First-principles data

Formula	Space group	System	Method	Work function [eV]
iron cobalt germanide Fe2CoGe	Pmmn, orthorhombic	(021) slab	DFT-r2SCAN	4.57
Ta5Ge3B(11-20) surface	P63/mcm, hexagonal	-	r²SCAN+rVV10	4.53
ThSbSe(110) surface	P4/nmm, tetragonal	-	DFT-r2SCAN	3.50
zirconium copper germanide Zr4CuGe	P4/mcc, tetragonal	(102) slab	DFT-r2SCAN	3.49
intermetallic Hf2ZnAl3(11-23) surface	R-3m, rhombohedral	-	DFT-r2SCAN	4.09
V5GeSi2(011) surface	Fmmm, orthorhombic	-	DFT-r2SCAN	3.70
intermetallic TiTa8(101) surface	I4/mmm, tetragonal	-	DFT-r2SCAN	3.79
Sc2CdGe2	P4/mbm	(201) surface	DFT-r2SCAN	4.04
nickel palladium silicide NiPdSi	P-62m, hexagonal	(10-10) slab, spin-restricted	DFT-r2SCAN	4.74
Nb6RuZn	Pm-3	(211) surface	DFT-r2SCAN	3.94
La2Rh3Al5	Ibam	(100) surface	DFT-r2SCAN	2.38
La3Si2O	Cmmm	(101) surface	r²SCAN+rVV10	2.78